Simulation summary

Ga-doped 4H-SiC (P6₃mc, 1.0×10²¹ cm⁻³, 2.08% of Si sites substituted), periodic array of neutral dopants, site beside 4 C (hexagonal), at the undoped r2SCAN lattice, site symmetry 3m
functional: DFT-r2SCAN
remark: not checked against measurements; another form is close in energy, and other methods may prefer it
mean NN distance dNN of Ga: 1.998 Å
shortest bond length around Ga: 1.998 Å
longest first-neighbour distance around the gallium atom: 1.999 Å
distance of Ga from the ideal lattice position: 0.01 Å
average bond length of the replaced host atom before doping: 1.888 Å
average relative change in lattice parameter for an unconstrained cell: 0.144 %